Computed values

When the point defect Ga_Ge (site 1 of 2) in ordered TiGe0.5Si1.5 [P2, monoclinic] (1 in every 6 substituted) is calculated with r2SCAN, the substitution energy is 0.1 eV.
We ran PBE on the point defect N_O in lithium chromium oxide [C2/m, monoclinic] (1 in every 16 substituted) and found that its substitution energy is 3.5 eV.
We ran LDA on the point defect Sb_Sn in ZrSnS3Se [P3m1, trigonal] (1 in every 4 substituted) (remark: doubtful: it includes the strain energy of another functional's geometry) and found that its substitution energy is 0.9 eV.
We ran SevenNet-0 (machine-learned potential) on the point defect F_O in fluorite thoria (1 in every 16 substituted) and found that its substitution energy is 0.9 eV.
When the point defect Sn_Si (site 3 of 6) in Si6CGe5 [Cm, monoclinic] (1 in every 18 substituted) is calculated with PBEsol (remark: doubtful: it includes the strain energy of another functional's geometry), the substitution energy is 0.5 eV.
When the point defect Al_Cd in ordered Mg0.5Cd0.5S [R-3m, rhombohedral] (1 in every 7 substituted) is calculated with PBEsol, the substitution energy is -0.3 eV.
We ran MACE-MPA-0 (machine-learned potential) on the point defect Zr_Ti in titanium aluminide [P-6m2, hexagonal] (1 in every 18 substituted) and found that its substitution energy is 0.1 eV.
When In substituting for Ti in TiMoS2Te2 [P3m1] (1 in 4) is calculated with r2SCAN (remark: doubtful: it includes the strain energy of another functional's geometry), the substitution energy is 3.1 eV.
When Pb substituting for Al in In2AlSb3 [I-4m2] (1 in 5) is calculated with MACE-MPA-0 (machine-learned potential), the substitution energy is 0.6 eV.
We ran PBE on the point defect Sr_Ba in cubic barium fluoride [Fm-3m, cubic] (1 in every 8 substituted) and found that its substitution energy is 0.0 eV.
We ran MACE-MPA-0 (machine-learned potential) on Cu substituting for Zr in HfZrO4 [I41/a] (1 in 4) and found that its substitution energy is 10.8 eV.
When Cl substituting for Se in CdZnSSe [P3m1] (1 in 9) is calculated with PBEsol, the substitution energy is 0.3 eV.
When the point defect Sr_La in 2H-lanthanum dibromide [P63/mmc, hexagonal] (1 in every 8 substituted) is calculated with PET-OMat-S (machine-learned potential) (remark: doubtful: it includes the strain energy of another functional's geometry), the substitution energy is -0.2 eV.
We ran rev-vdW-DF2 on the point defect Pb_Sb (3-fold site) in antimony sulfide [C2/m, monoclinic] (1 in every 12 substituted) and found that its substitution energy is 0.1 eV.
When the point defect B_Si (site 2 of 2) in ordered Sn0.2Si0.3Ge0.5 [I-4m2, tetragonal] (1 in every 9 substituted) is calculated with MACE-MPA-0 (machine-learned potential), the substitution energy is 1.0 eV.
We ran PET-OMat-S (machine-learned potential) on Te substituting for Se (site 2 of 3) in W2SSe3 [P3m1] (1 in 12) (remark: doubtful: it includes the strain energy of another functional's geometry) and found that its substitution energy is 0.8 eV.
When the point defect Te_Sb (next to 4 Al) in ordered Ga0.25Al0.75P0.25Sb0.5As0.25 [Pm, monoclinic] (1 in every 8 substituted) is calculated with vdW-DF-cx (remark: doubtful: it includes the strain energy of another functional's geometry), the substitution energy is 0.2 eV.
When the point defect Hf_Zr in ordered BaZr0.5Ti0.5O3 [Fm-3m, cubic] (1 in every 4 substituted) is calculated with PBE (remark: doubtful), the substitution energy is -0.4 eV.
We ran LDA on P substituting for Si (site 1 of 15) in GeSi15 [P3m1] (1 in 45) (remark: doubtful: it includes the strain energy of another functional's geometry) and found that its substitution energy is 0.2 eV.
When the point defect N_O (next to 3 Cu and 1 Zn) in CuZnO2 [P3m1, trigonal] (1 in every 18 substituted) is calculated with LDA (remark: doubtful: it includes the strain energy of another functional's geometry), the substitution energy is 2.6 eV.
When the point defect Ge_In (site 1 of 2) in 3R-indium monoselenide (1 in every 14 substituted) is calculated with vdW-DF2 (remark: doubtful: it includes the strain energy of another functional's geometry), the substitution energy is 1.1 eV.
We ran MACE-MPA-0 (machine-learned potential) on the point defect Al_Cd in cadmium tin arsenide [R-3m, rhombohedral] (1 in every 7 substituted) and found that its substitution energy is -0.5 eV.
We ran PET-OMat-S (machine-learned potential) on the point defect Si_B in low-pressure magnesium boron nitride (1 in every 8 substituted) and found that its substitution energy is 2.7 eV.
When N substituting for C (site 1 of 2) in HfMoC [P31m] (1 in 9) is calculated with PBEsol, the substitution energy is -1.6 eV.
When the point defect Zr_Ti in Ba2TiSnO6 [Amm2, orthorhombic] (1 in every 4 substituted) is calculated with PBEsol (remark: doubtful), the substitution energy is -1.0 eV.
We ran PET-MAD-S 1.6 (machine-learned potential) on the point defect P_N in MoW2N3 [R32, rhombohedral] (1 in every 12 substituted) and found that its substitution energy is 1.1 eV.
We ran MACE-MPA-0 (machine-learned potential) on the point defect Mn_Cu in stannite Cu2ZnGeTe4 (1 in every 8 substituted) and found that its substitution energy is 0.2 eV.
When the point defect Nb_Ta in TaTi3Si4 [Pmmm, orthorhombic] (1 in every 4 substituted) is calculated with r2SCAN, the substitution energy is -0.3 eV.
When the point defect Sb_Se in TaWS3Se [P3m1, trigonal] (1 in every 4 substituted) is calculated with SevenNet-0 (machine-learned potential) (remark: doubtful: it includes the strain energy of another functional's geometry), the substitution energy is 1.1 eV.
When P substituting for S in orthorhombic GeS [Pnma] (1 in 16) is calculated with r2SCAN+rVV10, the substitution energy is 1.6 eV.
We ran PBE+rVV10L on the point defect Sn_Al in BaAlSiH [P3m1, trigonal] ((0001) biaxial strain ε_∥ = +0.5% (ordered-cell indexing), 1 of 9 sublattice sites) (remark: doubtful: it includes the strain energy of another functional's geometry) and found that its substitution energy is 0.8 eV.
We ran PW91 on the point defect W_Na in NaGa4 [I4/mmm, tetragonal] (1 in every 5 substituted) (remark: doubtful: it includes the strain energy of another functional's geometry) and found that its substitution energy is 3.2 eV.